Computed values

[r2SCAN] low-density amorphous structure of InGaZnO₄ at 4.75 grams per cubic centimetre, O atom (bonded to 2 In and 1 Ga; 3.37 Å from the defect) at an O vacancy (charge +2; the missing O was bonded to 3 In; nearest metals In at 2.3 Å, In at 2.5 Å, In at 2.7 Å, Ga at 3.2 Å and Ga at 3.6 Å) (remark: not checked against measurements; a learned potential made the glass; without the cell's charged background, about 0.2 eV higher per unit of positive charge; with the core hole its sign may differ): initial-state O 1s binding-energy shift (relative to its element's mean in the defect-free film) = -0.43 eV, initial-state O 1s binding-energy shift (relative to the same atom without the defect) = 0.14 eV